formula, symmetry, system, functional, computed energy band gap [eV]
strontium metasilicate(010), "Pna2₁, #33", 11.3 Å slab, optB86b-vdW, 3.63